Simulation summary

FeCoGeSi (No. 4) | PBEsol (remark: doubtful: it includes the strain energy of another functional's geometry) | heat of formation -0.31 eV/atom
RuNi2Cu2 (No. 139) | PET-OMat-S (machine-learned potential) | min. optical phonon freq. at Γ (imag. as negative) 92.49 cm-1
PbSe, sheet, -2% biaxial strain in its plane | HSE06 | calculated band gap 1.54 eV
ScInGa2Al2N6 (Cm), +0.5% biaxial strain in the (100) plane | r2SCAN | calculated band gap 2.43 eV
YRh3C (No. 221), -1.5% [111] uniaxial strain | PET-OMAD-S (machine-learned potential) | min. optical phonon freq. at Γ (imag. as negative) 116.0 cm-1
Mg3FeSi2O8 (No. 26), +2.25% [010] uniaxial strain | r2SCAN | CBM effective mass 2.74 m_e
La2Lu2N3F3 (Pm), +2% biaxial strain in the (001) plane | HSEsol | calculated band gap 2.15 eV
Mn2FeNi3 (No. 47), -3% [100] uniaxial strain | vdW-DF-cx | magnetic moment per atom 0.91 μB/atom
Co2ZnO3 (No. 12), ferromagnetic (010) sheets with alternating magnetization | PBE | DOS within ~0.4 eV of E_F 0.942 states/eV per atom | maximum spin magnetic moment on a single atom 2.417 μ_B | total energy with respect to the ferromagnetically initialised solution 84.50 meV per Co atom
Ca2ZrSnO6 (P4/mmm), at 8 GPa | MACE-MPA-0 (machine-learned potential) | volume per atom 13.3 Å^3/atom
ZrTa2 (No. 139), +1.5% [001] uniaxial strain | LDA | volume per atom 18.7 Å^3/atom
Au2Na (Fd-3m), on the lattice of Au2Bi | PBEsol | mean nearest-neighbor separation 2.970 Å | mean distance d_avg of the 16 nearest atoms from the Na site 3.329 Å
MoMnB4 (Pmmm) | PBEsol | heat of formation -0.31 eV/atom
RbKLa2Se4 (No. 12), same cell size and shape as RbKLa2Te4 | rev-vdW-DF2 | calculated E_g^dir 2.380 eV
Co4NiSi10 (Immm), -1.6% biaxial strain in the (001) plane | PBEsol | volume per atom 12.4 Å^3/atom
SrHfO2F2 (No. 160), same cell size and shape as BaHfO2F2 | PBE | mean nearest-neighbor separation 2.254 Å | mean distance d_avg of the 8 nearest atoms from the Sr site 2.647 Å